| Formula | Space group | Case | Theory | Remark | Result | experiment |
|---|---|---|---|---|---|---|
| ordered Sc₀.₅In₀.₅N | R3̄m | under biaxial strain of +2% in the (0001) plane | LAK | - | strain energy Es 12.72 meV atom⁻¹; mean biaxial stress (tension positive) 8.497 GPa | - |
| ZrMoS₄ | P3m1 | - | rev-vdW-DF2 | - | crystallographic density Dx 4.341 g/cc; average nearest-neighbor distance 2.494 Å; unit-cell parameter a 3.448 Å; unit-cell edge length c 23.43 Å; ⟨d⟩ from the Mo site to its 6 NNs 2.463 Å | - |
| K₂Ta₂P₃Cl₃ | Amm2 | - | WC | - | density of states within about 0.2 eV of the Fermi energy 0.364 states/eV per atom | - |
| ordered Nb₀.₇₅Ta₀.₂₅Si₂ | C222 | - | PET-OMat-S (machine-learned potential) | - | K0 172 GPa | - |
| HfSiC₂ | P3m1 | - | DFT (PBEsol) | - | unit-cell parameter a 3.296 Å; unit-cell edge length c 16.50 Å; crystallographic density Dx 7.397 g/cc; average nearest-neighbor distance 1.980 Å | - |
| SnGe₂C | P6̄m2 | - | AM05 | - | ΔHf 0.5 eV/atom | - |
| aluminum orthotantalate | P4̄m2 | - | HSE06 hybrid DFT | - | calculated band gap 4.5 eV | - |
| TaVS₅ | I4mm | - | DFT-LDA | doubtful: it includes the strain energy of another functional's geometry | ΔHf -0.5 eV/atom | - |
| ScPb₂TaO₆ | Pmm2 | ε = -3% along [100], all other strain components zero | DFT (PBE) | - | harmonic mean of the directional hole effective masses 0.517 m_0; strain energy Es 11.74 meV atom⁻¹; uniaxial tensile stress (negative in compression) -8.678 GPa | - |
| B2 NiTi | Pm3̄m | - | r2SCAN meta-GGA | - | density of states within about 0.2 eV of the Fermi energy 1.245 states/eV per atom; average Fermi velocity 3.657 10⁵ m/s | - |
| rutile tin(IV) oxide | - | - | DFT (PBE) | - | unit-cell parameter a 4.829 Å; unit-cell edge length c 3.239 Å; crystallographic density Dx 6.628 g/cc; average nearest-neighbor distance 2.090 Å; smallest first-neighbour distance of tin 2.090 Å; longest center-to-vertex distance in the Sn coordination polyhedron 2.094 Å | a = 4.761, c = 3.201 Å (tetragonal, polycrystal, minority phase in sintered SnTe pellet, powder XRD Rietveld), density 6950 kg/m³, or 6.95 g/cm³ (tetragonal, 293 K) |
| W₇Nb | P4̄m2 | - | LAK | - | V/N 17 Å³/atom | - |
| ordered Hf₀.₅Zr₀.₅O₂ | P4̄m2 | under biaxial strain of +2% in the (001) plane | mBJ+SOC | - | calculated band gap 5.0 eV | - |
| ordered AlP₀.₅As₀.₂₅Sb₀.₂₅ | Pmm2 | [001] axis strained uniaxially by -1.5% | DFT (PBEsol) | - | lowest zone-centre optic mode frequency (negative when imaginary) 67.91 1/cm | - |
| ordered BaZr₀.₅Ti₀.₅O₃ | P4mm | - | SCAN | doubtful: it includes the strain energy of another functional's geometry | ΔHf -3.6 eV/atom | - |
| HfCo₃C₂ | P6/mmm | - | MACE-MPA-0 (machine-learned potential) | - | K0 316 GPa | - |